[PBEsol ΔSCF on r²SCAN+rVV10 geometries] clean (0001)-oriented α-Al2O3 surface, surface Al atom (bonded to 6 O; 0.7 Å below the adsorbate-free surface's top heavy atom) beside the adsorbed product of the step SiMe3(NMe2) → SiMe3* + NMe2*, adsorbate coverage of 0.73 per nm² (remark: its lab check passed, but had no case like this; the product may have lower forms): core-level Al 2p3/2 binding-energy shift (relative to the substrate's own line) = -0.11 eV
[PBEsol ΔSCF on r²SCAN+rVV10 geometries] bare, unpassivated (110) RuAl, surface Al atom (bonded to 6 Ru and 3 Al, and to O of the adsorbate; 0.1 Å above the adsorbate-free surface's top heavy atom) beside intact adsorbed HCHO, adsorbate coverage of 1.00 per nm² (remark: its lab check passed, but had no case like this): core-level Al 2p3/2 binding-energy shift (relative to the substrate's own line) = 0.62 eV